Calculated properties

We ran HSEsol on Ba₂KCsSb₂ (P6̄m2) (SL with (m, n) = (2, 2)) and found that its calculated band gap is 0.83 eV.